Calculated properties

A surface Hf atom (bonded to 6 O, and to O of the adsorbate; 3.0 Å below the adsorbate-free surface's top heavy atom) beside the adsorbed product of the step O-H* + Ti(OiPr)4 → O-Ti(OiPr)3* + iPrOH on amorphous HfO2 with 6.7 OH per nm² (coverage 0.84 per nm²) was studied in r²SCAN on r²SCAN+rVV10 geometries (remark: one small patch, and a learned potential made the glass; the product may have lower forms), where its Bader charge of Hf (ground state) equals 2.69 e and its Bader charge of Hf (with the core hole, counting its charge) equals 2.82 e.

A vacancy of Ge in α-quartz GeO2 (P3121) (net spin 0 μB at charge 0 and 1 μB at charge -1, in a metastable form at charge 0) was studied in hybrid DFT (HSE06) (remark: it has rearranged away from the named sites; one charge is never the lowest (negative U)), where its mass-weighted displacement ΔQ between the charge states (0/-1) equals 18.38 amu^½ Å and its largest displacement of an atom between the charge states (0/-1) equals 1.70 Å.

Within DFT-LDA, wurtzite AlN with Zn on 16.7% of the cation sites and Ti on 16.7% of the cation sites ((0001) film at +2% biaxial strain, one quasi-random Al32Zn8Ti8N48 cell, lowest unconstrained path found for polarization reversal in 48 formula units) (remark: not checked against measurements) is found to have a switching barrier of 70.3 meV per formula unit.

Within DFT (r2SCAN), an O atom (bonded to 2 Ga and 1 Zn; 3.82 Å from the defect) at an O vacancy (charge 0; the missing O was bonded to 1 In, 2 Ga and 1 Zn; nearest metals In at 1.6 Å, Ga at 2.0 Å, Zn at 2.1 Å, Ga at 2.2 Å and Zn at 3.6 Å) in amorphous InGaZnO_x (In/Ga/Zn molar ratio 1/3/2) (remark: such values missed their lab check; a learned potential made the glass) is found to have a quadrupole coupling C_Q of ¹⁷O of 6.07 MHz and a field-gradient asymmetry η of 0.52.